Computed values

At the rev-vdW-DF2 level, the reaction BOC(CH3)(CHC(CH3)(O))* → acac* + B* on Ru(10-11) (acac: acetylacetonate) (remark: this method missed its lab check; the barrier may be too low, as DFT didn't follow the whole path) shows a transition-state energy relative to the adsorbed reactant of 1.04 eV.